- H$_{3}$PO$_{4}$-promoted Si–N hydrolysis of the silicon nitride model cluster Si(NH$_{2}$)$_{3}$-NHSiH$_{3}$ in water, 3 further explicit waters, etchant at 1 mol/L, a second alternative to the lowest path found, associative path: r2SCAN-D4/SMD//B3LYP-D4 (remark: this method missed its lab check; ωB97M-V's Si-N barriers are far below those from measured etch rates) Gibbs free energy barrier at 25 °C (largest rise from the reactants or any preceding minimum) 71.6 kJ mol⁻¹
- Si–N bond cleavage by aqueous NH$_{2}$O⁻ in the silicon nitride cluster model Si(OH)$_{3}$-NH$_{2}$, 3 further explicit waters, etchant at 1 mol/L, associative path: ωB97M-V/C-PCM//B3LYP-D4 (remark: this method missed its lab check; ωB97M-V's Si-N barriers are far below those from measured etch rates) Gibbs free energy barrier at 25 °C (largest rise from the reactants or any preceding minimum) 42.1 kJ mol⁻¹, log10(k$_{Eyring}$/s⁻¹) per bond at 25 °C with 1 mol/L etchant 5.4
- Y–O bond cleavage by H$_{3}$PO$_{4}$ in the yttrium silicate cluster model Y(OH)$_{2}$(H$_{2}$O)-OSi(OH)$_{3}$ in aqueous solution, 3 further explicit waters, etchant at 1 mol/L, an alternative to the lowest path found, a path on which the metal first binds the new group: ωB97M-V/C-PCM//B3LYP-D4 (remark: this method missed its lab check; the metal has fewer neighbors than in many solids, so may react far more easily than its film; the metal may hold too few waters; ωB97M-V's barriers on metals are below measured ones; forms with a further bridge, which can be much lower, were left out) Gibbs free energy barrier at 25 °C (largest rise from the reactants or any preceding minimum) 94.2 kJ mol⁻¹
- breaking of the Si–N bond by an aqueous F⁻ ion in a Si(NHSiH$_{3}$)(OSiH$_{3}$)(OH)-NHSiH$_{3}$ cluster representing silicon oxynitride, 3 further explicit waters, etchant at 1 mol/L, an alternative to the lowest path found, associative path: PBE0-D3(BJ)/SMD//B3LYP-D4 (remark: this method missed its lab check; ωB97M-V's Si-N barriers are far below those from measured etch rates) Gibbs free energy barrier at 25 °C (largest rise from the reactants or any preceding minimum) 69.9 kJ mol⁻¹
- the aqueous cleavage of the Ga-O bond of Ga(OH)2(H2O)-OZn(OH)(H2O)2 (a cluster model of an oxide of In, Ga, Zn or Sn, such as IGZO or ITO) by OH⁻, 3 further explicit waters, etchant at 1 mol/L, hydrolysis: ωB97M-V/SMD//B3LYP-D4 (remark: this method missed its lab check; the metal has fewer neighbors than in many solids, so may react far more easily than its film; the metal may hold too few waters; ωB97M-V's barriers on metals are below measured ones; forms with a further bridge, which can be much lower, were left out) Gibbs free energy barrier at 25 °C (largest rise from the reactants or any preceding minimum) 37.2 kJ mol⁻¹, log10(k$_{Eyring}$/s⁻¹) per bond at 25 °C with 1 mol/L etchant 6.3
- the aqueous cleavage of the Ge-H bond of GeH(GeH3)2-H (a cluster model of germanium) by H2F3⁻, 3 further explicit waters, etchant at 1 mol/L, direct path with no adduct: ωB97M-V/C-PCM//B3LYP-D4 (remark: this method missed its lab check; ωB97M-V's barriers for Ge and SiGe are far above those from measured etch rates) Gibbs free energy barrier at 25 °C (largest rise from the reactants or any preceding minimum) 142.8 kJ mol⁻¹, log10(k$_{Eyring}$/s⁻¹) per bond at 25 °C with 1 mol/L etchant -12.2
- the aqueous cleavage of the Si-Ge bond of Si(GeH3)(OH)2-GeH3 (a cluster model of SiGe) by HF with acetic acid, 3 further explicit waters, etchant at 1 mol/L, its parts already together, associative path: ωB97M-V/C-PCM//B3LYP-D4 (remark: this method missed its lab check; ωB97M-V's barriers for Ge and SiGe are far above those from measured etch rates) Gibbs free energy barrier at 25 °C (largest rise from the reactants or any preceding minimum) 60.7 kJ mol⁻¹, log₁₀(k$_{TST}$/s⁻¹) per bond (25 °C, [preassociated etchant] = 1 M) 2.2
- Si-Ge oxidation reaction of SiH$_{2}$(OH)-GeH$_{3}$ (a molecular model of SiGe) with aqueous peroxyacetic acid, 3 further explicit waters, etchant at 1 mol/L, an alternative to the lowest path found, one-step oxidation: LC-ωPBE-D3(BJ)/SMD//B3LYP-D4 (remark: this method missed its lab check; ωB97M-V's barriers for Ge and SiGe are far above those from measured etch rates) Gibbs free energy barrier at 25 °C (largest rise from the reactants or any preceding minimum) 113.4 kJ mol⁻¹
- aqueous cleavage of the B-N bond of B(OH)2-NHBH2 (a cluster model of boron nitride) by HF with H3O⁺, 3 further explicit waters, etchant at 1 mol/L, its parts already together, associative path: ωB97M-V/SMD//B3LYP-D4 (remark: this method missed its lab check) Gibbs free energy barrier at 25 °C (largest rise from the reactants or any preceding minimum) 59.5 kJ mol⁻¹, log₁₀(k$_{TST}$/s⁻¹) per bond (25 °C, [preassociated etchant] = 1 M) 2.4
- reaction in which aqueous peracetic acid oxidizes the silicon–hydrogen bond of the SiH(GeH$_{3}$)F-H cluster model for SiGe, 3 further explicit waters, etchant at 1 mol/L, multistep oxidation: r2SCAN-D4/SMD//B3LYP-D4 (remark: this method missed its lab check) Gibbs free energy barrier at 25 °C (largest rise from the reactants or any preceding minimum) 43.0 kJ mol⁻¹, log10(k$_{Eyring}$/s⁻¹) per bond at 25 °C with 1 mol/L etchant 5.3
- wet-etch step in which aqueous HF$_{2}$⁻ and NH$_{4}$⁺ together break the Si-O bond of the SiO$_{2}$ model Si(OSiH$_{3}$)(OH)$_{2}$-OSiH$_{3}$, 3 further explicit waters, etchant at 1 mol/L, its parts already together, associative path: PBE0-D3(BJ)/SMD//B3LYP-D4 (remark: this method missed its lab check) Gibbs free energy barrier at 25 °C (largest rise from the reactants or any preceding minimum) 57.5 kJ mol⁻¹, log₁₀(k$_{TST}$/s⁻¹) per bond (25 °C, [preassociated etchant] = 1 M) 2.7
- cleavage of the Si-N bond in Si(NH$_{2}$)$_{3}$-N(SiH$_{3}$)$_{2}$ (Si3N4 cluster model) by aqueous F⁻ in the presence of NH$_{4}$⁺, 3 further explicit waters, etchant at 1 mol/L, its parts already together, associative path: LC-ωPBE-D3(BJ)/SMD//B3LYP-D4 (remark: this method missed its lab check; probably overstates the barrier, as another protonated group would leave first; ωB97M-V's Si-N barriers are far below those from measured etch rates) Gibbs free energy barrier at 25 °C (largest rise from the reactants or any preceding minimum) 78.0 kJ mol⁻¹, log₁₀(k$_{TST}$/s⁻¹) per bond (25 °C, [preassociated etchant] = 1 M) -0.9
- aqueous cleavage of the Si-Si bond of SiH3-SiH3 (a cluster model of silicon) by HF with H3O⁺, 3 further explicit waters, etchant at 1 mol/L, its parts already together, direct path with no adduct: PBE0-D3(BJ)/SMD//B3LYP-D4 (remark: this method missed its lab check) Gibbs free energy barrier at 25 °C (largest rise from the reactants or any preceding minimum) 135.4 kJ mol⁻¹, log₁₀(k$_{TST}$/s⁻¹) per bond (25 °C, [preassociated etchant] = 1 M) -10.9
- Sn–O bond cleavage in Sn(OH)$_{2}$F-OSn(OH)$_{3}$ (a cluster model of SnO$_{2}$) by HF together with H$_{3}$O⁺ in aqueous solution, 3 further explicit waters, etchant at 1 mol/L, its parts already together, a path on which the metal first binds the new group: ωB97M-V/C-PCM//B3LYP-D4 (remark: this method missed its lab check; the metal has fewer neighbors than in many solids, so may react far more easily than its film; the metal may hold too few waters; ωB97M-V's barriers on metals are below measured ones; forms with a further bridge, which can be much lower, were left out) Gibbs free energy barrier at 25 °C (largest rise from the reactants or any preceding minimum) 78.1 kJ mol⁻¹, log₁₀(k$_{TST}$/s⁻¹) per bond (25 °C, [preassociated etchant] = 1 M) -0.9
- reaction SiH$_{2}$F-SiH$_{3}$ + OH⁻ (Si-Si cleavage, aqueous, Si cluster model), 3 further explicit waters, etchant at 1 mol/L, an alternative to the lowest path found, associative path: ωB97M-V/C-PCM//B3LYP-D4 (remark: this method missed its lab check; rough, as a constrained structure stands in for a saddle) Gibbs free energy barrier at 25 °C (largest rise from the reactants or any preceding minimum) 38.5 kJ mol⁻¹
- Si–O bond cleavage in Si(OSiH$_{3}$)$_{3}$-OH (a cluster model of SiO$_{2}$) by HF together with H$_{3}$O⁺ in aqueous solution, 3 further explicit waters, etchant at 1 mol/L, its parts already together, an alternative to the lowest path found, associative path: ωB97M-V/C-PCM//B3LYP-D4 (remark: this method missed its lab check) Gibbs free energy barrier at 25 °C (largest rise from the reactants or any preceding minimum) 83.0 kJ mol⁻¹
- water attack on B(OH)F–OSi(OH)$_{3}$ with B–O bond rupture in the aqueous phase (molecular model of borosilicate glass), 3 further explicit waters, in pure water, associative path: r2SCAN-D4/SMD//B3LYP-D4 (remark: this method missed its lab check) Gibbs free energy barrier at 25 °C (largest rise from the reactants or any preceding minimum) 28.7 kJ mol⁻¹, log10(k$_{Eyring}$/s⁻¹) per bond at 25 °C in pure water 7.8
- breaking of the Ga-Sb bond in a cluster model of GaSb, Ga(OH)$_{2}$(H$_{2}$O)-SbH$_{2}$, on reaction with H$_{3}$PO$_{4}$ in the aqueous phase, 3 further explicit waters, etchant at 1 mol/L, a path on which the metal first binds the new group: ωB97M-V/C-PCM//B3LYP-D4 (remark: this method missed its lab check; the metal has fewer neighbors than in many solids, so may react far more easily than its film; the metal may hold too few waters; ωB97M-V's barriers on metals are below measured ones) Gibbs free energy barrier at 25 °C (largest rise from the reactants or any preceding minimum) 100.0 kJ mol⁻¹, log10(k$_{Eyring}$/s⁻¹) per bond at 25 °C with 1 mol/L etchant -4.7
- hydrolysis of the Si–O bond in the SiO$_{2}$ cluster model Si(OH)$_{3}$-OSiH$_{3}$ by H2O in aqueous solution, 4 further explicit waters, in pure water, associative path: LC-ωPBE-D3(BJ)/SMD//B3LYP-D4 (remark: this method missed its lab check) Gibbs free energy barrier at 25 °C (largest rise from the reactants or any preceding minimum) 83.2 kJ mol⁻¹, log10(k$_{Eyring}$/s⁻¹) per bond at 25 °C in pure water -1.8
- splitting of Si(OH)$_{3}$-OH at its Si-O bond by HF with water as the solvent, no further explicit waters, etchant at 1 mol/L, an alternative to the lowest path found, associative path: LC-ωPBE-D3(BJ)/SMD//B3LYP-D4 (remark: this method missed its lab check) Gibbs free energy barrier at 25 °C (largest rise from the reactants or any preceding minimum) 97.2 kJ mol⁻¹
- the aqueous cleavage of the Si-C bond of Si(OH)3-CH2SiH3 (a cluster model of SiC or SiCO) by H3PO4, 3 further explicit waters, etchant at 1 mol/L, dissociative path: PBE0-D3(BJ)/SMD//B3LYP-D4 (remark: this method missed its lab check) Gibbs free energy barrier at 25 °C (largest rise from the reactants or any preceding minimum) 136.6 kJ mol⁻¹, log10(k$_{Eyring}$/s⁻¹) per bond at 25 °C with 1 mol/L etchant -11.1
- Si–N bond scission by N(CH$_{3}$)$_{4}$⁺/OH⁻ in water for the Si(OH)$_{3}$-NHSiH$_{3}$ cluster model of silicon nitride, 3 further explicit waters, etchant at 1 mol/L, its parts already together, associative path: ωB97M-V/C-PCM//B3LYP-D4 (remark: this method missed its lab check; ωB97M-V's Si-N barriers are far below those from measured etch rates) Gibbs free energy barrier at 25 °C (largest rise from the reactants or any preceding minimum) 66.4 kJ mol⁻¹, log₁₀(k$_{TST}$/s⁻¹) per bond (25 °C, [preassociated etchant] = 1 M) 1.2
- aqueous cleavage of the Si-H bond of Si(OH)-H on an edge of a ten-atom cage cut from silicon and capped with H, as on a (100) face (a cluster model of silicon) by HF, 3 further explicit waters, etchant at 1 mol/L, an alternative to the lowest path found, associative path: PBE0-D3(BJ)/SMD//B3LYP-D4 (remark: this method missed its lab check) Gibbs free energy barrier at 25 °C (largest rise from the reactants or any preceding minimum) 71.7 kJ mol⁻¹
- aqueous-phase Si–F bond cleavage by H2O in a SiH$_{2}$(SiH$_{3}$)–F cluster representing silicon after halogen etching, 3 further explicit waters, in pure water, associative path: r2SCAN-D4/SMD//B3LYP-D4 (remark: this method missed its lab check) Gibbs free energy barrier at 25 °C (largest rise from the reactants or any preceding minimum) 53.5 kJ mol⁻¹, log10(k$_{Eyring}$/s⁻¹) per bond at 25 °C in pure water 3.4